Computed values

| crystal | space group | theory | density of states within about 0.2 eV of the Fermi level [states/eV per atom] |
|---|---|---|---|
| orthorhombic MoNAs | Cmc2_1 | r2SCAN meta-GGA | 0.234 |